First-principles data

[r2SCAN+rVV10] tetragonal YSc2InN [P4/mmm, #123] (remark: doubtful: it includes the strain energy of another functional's geometry): mixing energy relative to Sc3InN and Y3InN in the Pm-3m structure = 29.78 meV/atom